Calculated properties

HSE06 predicts that the gold interstitial in 3C-silicon carbide (remark: the guest may have taken a host atom's site) has a distance between Au and its nearest neighbor C in the +2 charge state of 2.05 angstrom.